First-principles data

Task: estimate the HSE06 ΔSCF on r2SCAN+rVV10 geometries result for a surface Zr atom (bonded to 6 O, and to N of the adsorbate; 1.5 Å below the adsorbate-free surface's top heavy atom) beside the adsorbed product of the step O-Zr(C5H5)(NMe2)2* → O-ZrH(C5H5)(NMe2)* + MeN=CH2 (earlier: ZrCp(NMe2)3 binds at O-H and loses NMe2 as HNMe2) on hydroxylated monoclinic ZrO₂(1̄11) surface (4.5 bridging OH/nm²) (coverage 0.75 × 10¹⁴ cm⁻²) (remark: its lab check passed, but had no case like this; its calibration, in a metal, may not carry over; the product may have lower forms; less sure for a transition metal in a compound).
Answer: core-level Zr 3d5/2 binding energy (from the vacuum level of the adsorbate-free surface, calibrated to one measured line) 186.05 eV